DFT results

Gadox (Gd$_2$O$_2$S) | r²SCAN shifted to the HSE06 gap | photon energy hν at the 1 per micron onset of direct absorption: 4.62 eV | calculated absorption onset energy minus bandgap: 0.53 eV | photon energy hν at the 10 per micron onset of direct absorption: 5.09 eV | α$_{dir}$(589 nm): 0.00 per μm | ideal solar conversion efficiency of a 0.5 micron thick PV cell without phonon-assisted absorption: 0.0 %
NaUO$_2$(BO$_3$) [Pbcm, orthorhombic] | r²SCAN shifted to the HSE06 gap | photon energy hν at the 1 per micron onset of direct absorption: 4.08 eV | calculated absorption onset energy minus bandgap: 0.17 eV | photon energy hν at the 10 per micron onset of direct absorption: 4.15 eV | α$_{dir}$(589 nm): 0.00 per μm | ideal solar conversion efficiency of a 0.5 micron thick PV cell without phonon-assisted absorption: 0.0 %
ZnP2S6 [C2/c] | r²SCAN shifted to the HSE06 gap | photon energy hν at the 1 per micron onset of direct absorption: 3.32 eV | calculated absorption onset energy minus bandgap: 0.27 eV | photon energy hν at the 10 per micron onset of direct absorption: 3.68 eV | α$_{dir}$(589 nm): 0.00 per μm | ideal solar conversion efficiency of a 0.5 micron thick PV cell without phonon-assisted absorption: 2.2 %
La$_2$H$_2$I$_3$Cl [P3m1, trigonal] | r²SCAN+rVV10 shifted to the HSE06 gap | photon energy hν at the 1 per micron onset of direct absorption: 4.34 eV | calculated absorption onset energy minus bandgap: 0.18 eV | photon energy hν at the 10 per micron onset of direct absorption: 4.55 eV | α$_{dir}$(589 nm): 0.00 per μm | ideal solar conversion efficiency of a 0.5 micron thick PV cell without phonon-assisted absorption: 0.0 %
CaMnSiO$_4$(OH) [P2$_1$2$_1$2$_1$, orthorhombic] | r²SCAN+U shifted to the HSE06 gap | photon energy hν at the 1 per micron onset of direct absorption: 3.32 eV | calculated absorption onset energy minus bandgap: 0.41 eV | photon energy hν at the 10 per micron onset of direct absorption: 3.84 eV | α$_{dir}$(589 nm): 0.00 per μm | ideal solar conversion efficiency of a 0.5 micron thick PV cell without phonon-assisted absorption: 1.9 %
Ba$_2$La$_2$CoW$_2$O$_{12}$ [R$\bar{3}$m, rhombohedral] | r²SCAN+U shifted to the HSE06 gap | photon energy hν at the 1 per micron onset of direct absorption: 3.59 eV | calculated absorption onset energy minus bandgap: 0.47 eV | photon energy hν at the 10 per micron onset of direct absorption: 3.77 eV | α$_{dir}$(589 nm): 0.00 per μm | ideal solar conversion efficiency of a 0.5 micron thick PV cell without phonon-assisted absorption: 1.0 %
AsOCl [P21/c] | r²SCAN+rVV10 shifted to the HSE06 gap | photon energy hν at the 1 per micron onset of direct absorption: 3.65 eV | calculated absorption onset energy minus bandgap: 0.16 eV | photon energy hν at the 10 per micron onset of direct absorption: 3.74 eV | α$_{dir}$(589 nm): 0.00 per μm | ideal solar conversion efficiency of a 0.5 micron thick PV cell without phonon-assisted absorption: 0.7 %
Na$_2$In$_2$SiS$_6$ [Cc, monoclinic] | r²SCAN shifted to the HSE06 gap | photon energy hν at the 1 per micron onset of direct absorption: 3.64 eV | calculated absorption onset energy minus bandgap: 0.18 eV | photon energy hν at the 10 per micron onset of direct absorption: 4.27 eV | α$_{dir}$(589 nm): 0.00 per μm | ideal solar conversion efficiency of a 0.5 micron thick PV cell without phonon-assisted absorption: 0.8 %
K$_4$TlF$_5$ [I4/m, tetragonal] | r²SCAN shifted to the HSE06 gap with spin–orbit coupling | photon energy hν at the 1 per micron onset of direct absorption: 5.17 eV | calculated absorption onset energy minus bandgap: 0.00 eV | photon energy hν at the 10 per micron onset of direct absorption: 5.17 eV | α$_{dir}$(589 nm): 0.00 per μm | ideal solar conversion efficiency of a 0.5 micron thick PV cell without phonon-assisted absorption: 0.0 %
C26H26BrN3O3 [P1] | r²SCAN+rVV10 shifted to the HSE06 gap | photon energy hν at the 1 per micron onset of direct absorption: 3.18 eV | calculated absorption onset energy minus bandgap: 0.02 eV | photon energy hν at the 10 per micron onset of direct absorption: 3.24 eV | α$_{dir}$(589 nm): 0.00 per μm | ideal solar conversion efficiency of a 0.5 micron thick PV cell without phonon-assisted absorption: 1.8 %
Rb$_3$DyTm$_2$O$_6$ [C2/m, monoclinic] | r²SCAN shifted to the HSE06 gap (remark: 4f levels left out) | photon energy hν at the 1 per micron onset of direct absorption: 5.32 eV | calculated absorption onset energy minus bandgap: 0.19 eV | photon energy hν at the 10 per micron onset of direct absorption: 5.61 eV | α$_{dir}$(589 nm): 0.00 per μm | ideal solar conversion efficiency of a 0.5 micron thick PV cell without phonon-assisted absorption: 0.0 %
CrOF [Cmcm, orthorhombic] | r²SCAN+U+rVV10 shifted to the HSE06 gap | photon energy hν at the 1 per micron onset of direct absorption: 4.10 eV | calculated absorption onset energy minus bandgap: 0.01 eV | photon energy hν at the 10 per micron onset of direct absorption: 4.87 eV | α$_{dir}$(589 nm): 0.00 per μm | ideal solar conversion efficiency of a 0.5 micron thick PV cell without phonon-assisted absorption: 0.0 %
Cu$_4$Mg$_2$V$_6$O$_{21}$ [P1, triclinic] | r²SCAN shifted to the HSE06 gap | photon energy hν at the 1 per micron onset of direct absorption: 3.61 eV | calculated absorption onset energy minus bandgap: 0.25 eV | photon energy hν at the 10 per micron onset of direct absorption: 3.85 eV | α$_{dir}$(589 nm): 0.00 per μm | ideal solar conversion efficiency of a 0.5 micron thick PV cell without phonon-assisted absorption: 0.9 %
CsAgH$_2$I$_4$ [I222, orthorhombic] | r²SCAN shifted to the HSE06 gap with spin–orbit coupling | photon energy hν at the 1 per micron onset of direct absorption: 3.95 eV | calculated absorption onset energy minus bandgap: 0.11 eV | photon energy hν at the 10 per micron onset of direct absorption: 4.30 eV | α$_{dir}$(589 nm): 0.00 per μm | ideal solar conversion efficiency of a 0.5 micron thick PV cell without phonon-assisted absorption: 0.1 %
Si$_2$Se$_3$S [Cm, monoclinic] | r²SCAN+rVV10 shifted to the HSE06 gap | photon energy hν at the 1 per micron onset of direct absorption: 3.63 eV | calculated absorption onset energy minus bandgap: 0.73 eV | photon energy hν at the 10 per micron onset of direct absorption: 4.17 eV | α$_{dir}$(589 nm): 0.00 per μm | ideal solar conversion efficiency of a 0.5 micron thick PV cell without phonon-assisted absorption: 0.9 %
CsNiInF6 [Imma] | r²SCAN+U shifted to the HSE06 gap | photon energy hν at the 1 per micron onset of direct absorption: 5.73 eV | calculated absorption onset energy minus bandgap: 0.90 eV | photon energy hν at the 10 per micron onset of direct absorption: 7.55 eV | α$_{dir}$(589 nm): 0.00 per μm | ideal solar conversion efficiency of a 0.5 micron thick PV cell without phonon-assisted absorption: 0.0 %